{"formula": "NbP", "sg": "I4_1md", "case": "isolated 0.66 nm thick (112) slab, 6 atomic layers, unlike faces with the top one Nb-terminated, with 3.4 H atoms/nm² adsorbed in an ordered layer on the top face", "xc": "PBEsol on rescaled r2SCAN geometries", "density of states at the Fermi energy per conductor atom [states/(eV atom)]": 0.646}
{"formula": "tetragonal (P42/nmc) phase of HfO2 doped with Gd on 12.5% of cation sites, with 3.12% of the O sites vacant for charge compensation", "case": "clamped to the polar phase's (001) plane at -2% biaxial strain, in its own lowest orientation, one quasi-random Hf28Gd4O62 cell", "xc": "HSE06 on r2SCAN+rVV10 geometries", "remark": "not checked against measurements; the tetragonal cell is distorted, and is tetragonal only on average; 4f levels left out", "calculated bandgap energy (counting any defect levels) [eV]": 5.96}
{"formula": "AlF3(ads) on NiAl(100) with Al termination", "xc": "detailed balance with unit sticking on optB88-vdW//rev-vdW-DF2", "remark": "the same calculation in rev-vdW-DF2 missed its lab check on binding energies", "log10 of the desorption rate constant in s⁻¹ at 200 °C": -12.4, "log10 of the desorption rate constant in s⁻¹ at 300 °C": -7.4, "log10 of the desorption rate constant in s⁻¹ at 400 °C": -3.9}
{"formula": "non-crystalline Al3O3N", "case": "reaction Al-O + HBr → Al-Br + H-O of one molecule with one Al-O bond, at one 1.95 Å bond picked for a low transition state, with the attacked Al bonded to 4 O and 1 N, and the leaving O to 3 Al at angles of 109° and 138° to the bond", "xc": "PBE0-D3(BJ) on r2SCAN+rVV10 geometries", "remark": "the same calculation in r2SCAN+rVV10 missed its lab check on reaction energies; a learned potential made the glass; other bonds change too; the search is unsure in glasses with a metal; the molecule falls apart with no barrier", "ΔE_rxn (vs. free molecule + empty glass, negative = favourable) [eV]": 0.87}
{"formula": "InGaZnO4:Br (R3m, 2.78% substitution on the O site, [Br] = 1.4×10²¹ cm⁻³)", "case": "crystal with Ga and Zn in separate layers, periodic array of neutral dopants, site beside 1 Ga and 3 Zn, at the undoped r2SCAN lattice, site symmetry m", "xc": "DFT (r2SCAN)", "remark": "not checked against measurements", "direction-averaged linear strain of the lattice at zero stress [%]": 0.874, "relative change in lattice parameter c on relaxing the cell [%]": 1.709, "linear strain transverse to c on releasing the cell constraint [%]": 0.456, "fractional lattice constant change divided by dopant number density [Å^3]": 6.41, "calculated change in Eg due only to the lattice strain from the dopants [eV]": -0.122}
{"formula": "TiC", "sg": "Fm-3m", "case": "point defect Sb_C, rich limits set by the pure elements or spontaneous vacancies, ignoring other compounds", "xc": "PBEsol on r2SCAN geometries", "remark": "not checked against measurements", "solution energy of Sb under Ti-rich conditions, relative to bulk Sb [eV]": 5.62, "solution energy of Sb under C-rich conditions, relative to bulk Sb [eV]": 6.29}
{"formula": "amorphous In2O3 (a-In2O3)", "case": "In atom (bonded to 5 O; 3.72 Å from the defect) at interstitial H (charge -1; as a hydroxyl; nearest metals In at 2.6 Å, In at 2.7 Å, In at 2.7 Å, In at 2.8 Å and In at 2.9 Å)", "xc": "LAK on r2SCAN geometries", "remark": "such values missed their lab check, which had only other elements; a learned potential made the glass; it may ionize in a larger cell; metals trap two of the electrons, and in HSE06 such forms are almost never as stable as charge +1; includes a lasting rearrangement of the glass", "quadrupole coupling constant C_Q of ¹¹⁵In [MHz]": -222}
{"formula": "α-Al2O3", "sg": "R-3c", "case": "Ag on Al's site, charge +1, spin 1/2, about C1 symmetry, nucleus: O with 3 Al at 1.91 to 2.06 Å and 1 Ag at 2.00 Å, 2.0 Å from the atom with the most spin", "xc": "r2SCAN on HSE06 geometries", "¹⁷O quadrupolar coupling constant CQ [MHz]": -6.58, "site spin magnetisation (Voronoi-cell integration) [electrons]": 0.031}
{"formula": "In-Zn-O in the amorphous phase (In:Zn at. ratio 1:3)", "case": "Zn atom (bonded to 4 O; 3.85 Å from the defect) at an O vacancy (charge 0; the missing O was bonded to 2 In and 1 Zn; nearest metals In at 2.0 Å, In at 2.1 Å, Zn at 2.6 Å, Zn at 2.8 Å and Zn at 3.4 Å)", "xc": "HSE06 on r2SCAN geometries", "remark": "such values missed their lab check; a learned potential made the glass; it may ionize in a larger cell", "C_Q (e²qQ/h) of ⁶⁷Zn [MHz]": -17.3}
{"formula": "reaction Rh(C2H4)2(acac)* → Rh(CH3C(O)CHC(CH2)O)(C2H4)2* + H* on Rh(211) precovered with 11.2 H per nm²", "case": "1.78 nm² cell, acac: acetylacetonate", "xc": "harmonic transition-state theory on rev-vdW-DF2", "remark": "this method missed its lab check on clean surfaces' barriers; any barrier to entering the layer is left out; may be too fast, as any rise to the separated fragments isn't counted", "log10 of the probability of reaction per impinging gas molecule at 300 °C, provided the layer does not block it": 0.0}
{"formula": "a free-standing (101) film of 6 cation layers cut from tetragonal (P42/nmc) HfO2", "case": "indexed on a 3.6 × 3.6 × 5.2 Å cell, bare, doped with 2 In for Hf and 1 O vacancy per 45 Å² cell, dopants in the middle layers", "xc": "r2SCAN+rVV10", "remark": "not checked against measurements; the doped film is only metastable; includes a rearrangement of a face", "ΔE_sol per In, C-type In2O3 → m-HfO2 [eV per In]": 0.544, "absolute change in vacuum-level offset upon doping [eV]": 0.26}
{"formula": "amorphous In-Ga oxide (In:Ga = 1:2)", "case": "O atom (bonded to 1 In and 2 Ga; 3.97 Å from the defect) at an O vacancy (charge +2; the missing O was bonded to 2 In and 1 Ga; nearest metals Ga at 2.1 Å, In at 2.2 Å, In at 2.4 Å, Ga at 2.9 Å and Ga at 3.4 Å)", "xc": "DFT (r2SCAN)", "remark": "such values missed their lab check; a learned potential made the glass", "¹⁷O quadrupolar coupling constant C_Q [MHz]": 4.65, "asymmetry parameter of the nuclear quadrupole interaction": 0.49}
{"formula": "c-BN", "case": "point defect Au_i, with the pure elements as reservoirs", "xc": "r2SCAN with HSE06 band edges", "remark": "a lower state may be missing; not converged with the cell's size; the guest may have taken a host atom's site; not checked against measurements", "formation energy with the Fermi level at midgap [eV]": 20.79, "most stable charge state with the Fermi level at midgap [e]": 1}
{"formula": "ZrSiO4", "sg": "I4_1/amd", "case": "Al_Si-P_Si pair, charge +1, spin 1/2, about Cs symmetry, nucleus: P with 4 O at 1.54 Å, part of the defect, 5.24 Å from the atom with the most spin", "xc": "hybrid DFT (HSE06)", "site spin magnetisation (Voronoi-cell integration) [electrons]": 0.000}
{"formula": "InGaZnO4 (R3m) doped with iodine to 7.7×10²⁰ atoms/cm³ (1.56% of the oxygen sites)", "case": "crystal with Ga and Zn in separate layers, periodic array of neutral dopants, site beside 1 Ga and 3 Zn, at the undoped r2SCAN lattice, no spin-orbit coupling", "xc": "DFT (r2SCAN)", "remark": "not checked against measurements", "impurity potential seen by electrons 1.09 eV from EC at a crystal momentum transfer of 0.60 Å⁻¹ (rms matrix element × V_cell) [eV Å³]": 12}
{"formula": "AlAs", "case": "point defect Mn_i", "xc": "r2SCAN with HSE06 band edges", "remark": "a lower state may be missing", "zero-phonon line (ZPL) for hole capture at q = +1 [eV]": 1.33, "dFC (hole capture, initial charge state +1) [eV]": 0.41, "mean phonon energy of the q → q + 1 hole-capture transition with q = +1 [meV]": 32, "S (Huang–Rhys, lower bound) for h⁺ capture at q = +1": 13.0, "classical activation energy for non-radiative capture of a hole by the defect with charge +1 [eV]": 0.52, "emission bandwidth at room temperature for hole capture by a center of charge +1 [eV]": 0.36}